Calculated properties

Ca2HfZrO6 (Fm-3m, cubic) by HSE06@PBE => computed minimum direct energy gap 5.408 eV